Q: What does rVV10 give for SiHF3 (trifluorosilane) (No. 173) (P = 2 GPa)?
A: The mean atomic volume is 12.5 Å^3/atom.

Task: estimate the r2SCAN result for Ti2Nb2CN (No. 156).
Answer: mean atomic volume 13.3 Å^3/atom

Task: estimate the PBEsol result for AgAuCu4 (C2/m) (-1% uniaxial strain along [010]).
Answer: mean atomic volume 13.4 Å^3/atom

Q: What does r2SCAN give for Sc2ZrTaN4 (P2/m) (+0.75% uniaxial strain along [001])?
A: The mean atomic volume is 11.3 Å^3/atom.